DFT results

r2SCAN+U gives α-MnSe (Fm$\bar{3}$m, No. 225) a bulk modulus of 71 GPa.